Calculated properties

Formula; Space group; Case; Method; Remark; E_form [eV]
MgSc6HfN8; C2/m; neutral Li interstitial, 48-atom cell, from the pure elements; DFT (r2SCAN); -; 2.27
Pt3TeS5; -; neutral V_S defect (site 5 of 5) in a sheet, 27-atom cell, chemical potentials of the pure elements; DFT (r2SCAN); -; 2.34
CuPdCa2P2; P-6m2, hexagonal; neutral V_Ca defect, 24-atom cell, chemical potentials of the pure elements; OFR2; doubtful: it includes the strain energy of another functional's geometry; 4.14
AlGaMn; P42/mmc, tetragonal; neutral Mn_Ga defect, 24-atom cell, chemical potentials of the pure elements; DFT (r2SCAN); -; 1.17
B5N3P2; Imm2, orthorhombic; neutral V_B defect (next to 3 N), 70-atom cell, chemical potentials of the pure elements; DFT (LDA); doubtful: it includes the strain energy of another functional's geometry; 2.79
Co12MoNbTa2; C2, monoclinic; neutral V_Ta defect, 32-atom cell, chemical potentials of the pure elements; hybrid DFT (HSE06); doubtful: it includes the strain energy of another functional's geometry; -5.94
PtCa2Ge2; C2/m, monoclinic; neutral V_Pt defect, 30-atom cell, chemical potentials of the pure elements; r2SCAN+SOC; doubtful: it includes the strain energy of another functional's geometry; 2.42
AlInScY; F-43m, cubic; neutral V_Y defect, 32-atom cell, chemical potentials of the pure elements; PET-OMAD-S (machine-learned potential); -; 1.28
Pd3CaSr2Sb4; P-4m2, tetragonal; neutral Sb_Pd defect (5-fold site), 30-atom cell, chemical potentials of the pure elements; hybrid DFT (HSE06); doubtful: it includes the strain energy of another functional's geometry; 2.36
Ni2PtSi3; R3m, rhombohedral; neutral V_Pt defect, 24-atom cell, chemical potentials of the pure elements; PET-OMat-S (machine-learned potential); -; 1.89
double perovskite ReLa2LiO6; -; neutral V_Re defect, 40-atom cell, chemical potentials of the pure elements; hybrid DFT (HSE06); doubtful: it includes the strain energy of another functional's geometry; 3.86
NaLi2Sb; Fm-3m; neutral Li-on-Sb antisite, 32-atom cell, from the pure elements; DFT (r2SCAN); -; 4.16